First-principles data

compound	case	theory	remark	result
bixbyite In<sub>2</sub>O<sub>3</sub>	molybdenum substituting for indium, In site with C2 point symmetry, q = +2, N<sub>unpaired</sub> = 1, no scattering by free carriers	PBEsol (partly with r2SCAN force constants) + T-matrix and Boltzmann transport	the same calculation in r2SCAN missed its lab check on dopants that give free carriers; the defect's scattering is probably a little low; leaves out scattering by the defect's spin or reorientation; the force constants are rough; sensitive to a small gap between the defect's levels	defect concentration at which κ<sub>latt</sub>(300 K) is 10% below its defect-free value 7.8e+19 cm^-3
β-Si<sub>3</sub>N<sub>4</sub>	arsenic substituting for silicon, defect charge -3, off-center As resembling an interstitial next to a vacancy, scattering by free carriers excluded, mean over crystal directions	PBEsol (partly with r2SCAN force constants) + T-matrix and Boltzmann transport	the same calculation in r2SCAN missed its lab check on dopants that give free carriers; the defect's scattering is probably a little low; this method makes the pure crystal's conductivity far too high; a defect's relative effect may be much too large	defect concentration at which κ<sub>latt</sub>(300 K) is 10% below its defect-free value 2.3e+18 cm^-3; defect concentration at which κ<sub>latt</sub>(300 K) is 50% below its defect-free value 3e+19 cm^-3